Simulation summary

PBEsol ΔSCF on r²SCAN+rVV10 geometries gives a C atom (in a molecule with no bond to the surface; bonded to 3 H and C) of intact adsorbed acetic acid on α-quartz SiO2(0001) with a geminal silanol density of 9.7 nm⁻² (coverage 0.70 per nm²) (remark: not checked against measurements) a core-level C 1s binding-energy shift (relative to C bonded to 3 H and C in gaseous AcOH) of 0.05 eV.
LAK on r²SCAN geometries predicts that an O atom (bonded to 3 Ga; 2.90 Å from the defect) at interstitial H (charge -1; as a hydroxyl; nearest metals Ga at 2.5 Å, Ga at 2.6 Å, Ga at 3.1 Å, Ga at 3.1 Å and Ga at 3.2 Å) in Ga2O3 with an amorphous structure (remark: such values missed their lab check; a learned potential made the glass; metals trap two of the electrons; includes a lasting rearrangement of the glass) has a quadrupole coupling C_Q of ¹⁷O of 3.50 MHz.
PBEsol predicts that the band of the antisymmetric Al-N stretch of N bonded to three Al and Si (mixed with the skeletal bend at Al bonded to four N; the higher in wavenumber of 2 such; 2 modes per cell) at the reacting site after the step SiMe3(NMe2) → SiMe3* + NMe2* on AlN(10-10), clean surface (0.9 nm² cell) (remark: not checked against measurements; the product may have lower forms; rough, from few k-points) has an infrared intensity (per cell, summed over both in-plane directions) of 500 km/mol.
r²SCAN ΔSCF on r²SCAN+rVV10 geometries predicts that a Cl atom (bonded to Hf, and to Hf of the surface; accepting an H bond from N; one of 2 alike) of intact adsorbed HfCl4 on aminated monoclinic HfO2(001), with 3.8 bridging NH2 and 3.8 bridging OH per nm² (coverage 0.95 per nm²) (remark: its lab check passed, but had no case like this; the surface is metastable, as it has a lower form) has a core-level Cl 2p3/2 binding energy (from the vacuum level of the adsorbate-free surface, calibrated to one measured line) of 203.13 eV.
r²SCAN-D4/SMD//B3LYP-D4 gives the aqueous cleavage of the Si-O bond of Si(OH)3-OSiH3 (a cluster model of SiO2) by acid hydrolysis with H3O⁺ (4 further explicit waters, etchant at 1 mol/L, an alternative to the lowest path found, associative path) (remark: this method missed its lab check; probably too high, as the hydronium must stay beside the bond) a Gibbs energy barrier at 25 °C (largest rise from the reactants or any minimum reached first) of 84.8 kJ/mol.
r²SCAN on HSE06 geometries predicts that a N(B) center in hexagonal BN (at the measured lattice, charge +1, spin 1/2, about D3h symmetry, nucleus: B with 3 N at 1.42 to 1.48 Å, 2.5 Å from the atom with the most spin, mean of 6 alike) has a quadrupole coupling eQVzz/h of ¹¹B of 3.44 MHz and a net spin on the atom (in its Voronoi cell) of 0.012 electrons.
r²SCAN+rVV10 predicts that cluster of 6 Fe atoms on Cu(100) (lowest flat-lying form) has a shortest Fe-Fe distance within the cluster of 2.32 Å, a shortest distance to a surface Cu atom of 2.39 Å, a net Bader charge on the cluster of 1.10 e, a net Hirshfeld spin moment on the cluster of 19.2 μB and an adhesion energy against the free cluster frozen in this shape (positive if bound) of 12.58 eV.
r2SCAN gives an Al(Si)-Pt(Si) pair in Si-I (in its lowest form at each charge) a transition level above valence band (+1/0) of 0.22 eV, a pressure coefficient of the transition level's height above the valence band (+1/0) of -2 meV/GPa and a pressure coefficient of the transition level's depth below the conduction band (+1/0) of -16 meV/GPa.